{"compound": "KAl5O2N4", "space_group": "I-4m2", "method": "G0W0@r²SCAN", "calculated fundamental band gap from G₀W₀ [eV]": 6.10}
{"compound": "LiMgGaO3", "space_group": "Cmc2_1", "method": "G0W0@r²SCAN", "calculated fundamental band gap from G₀W₀ [eV]": 5.75}
{"compound": "Na2BaO2", "space_group": "P-3m1", "method": "G0W0@r²SCAN", "calculated fundamental band gap from G₀W₀ [eV]": 5.01}
{"compound": "Cs2LiMgAsTe", "space_group": "P2_1/m", "method": "G0W0@r²SCAN", "calculated fundamental band gap from G₀W₀ [eV]": 2.76}
{"compound": "In3Ga4O9(AsO4)", "space_group": "R-3", "method": "G0W0@r²SCAN", "calculated fundamental band gap from G₀W₀ [eV]": 3.32}
{"compound": "LiTlBa2Mg4W2O8(PO4)4", "space_group": "C2", "method": "G0W0@r²SCAN", "calculated fundamental band gap from G₀W₀ [eV]": 4.73}
{"compound": "PbTi2O6", "space_group": "Pbcn", "method": "G0W0@r²SCAN", "calculated fundamental band gap from G₀W₀ [eV]": 3.29}
{"compound": "Ta2Mo2O11", "space_group": "C2/m", "method": "G0W0@r²SCAN", "calculated fundamental band gap from G₀W₀ [eV]": 3.04}
{"compound": "magnesium carbonate (MgCO3)", "space_group": "Cmcm", "method": "G0W0@r²SCAN", "calculated fundamental band gap from G₀W₀ [eV]": 8.42}
{"compound": "RbYO2", "space_group": "P63/mmc", "method": "G0W0@r²SCAN", "calculated fundamental band gap from G₀W₀ [eV]": 6.27}
{"compound": "HgBeO2", "space_group": "P-1", "method": "G0W0@r²SCAN", "calculated fundamental band gap from G₀W₀ [eV]": 2.67}
{"compound": "Tl8Al4Si2Te3Se11", "space_group": "P1", "method": "G0W0@r²SCAN", "calculated fundamental band gap from G₀W₀ [eV]": 1.78}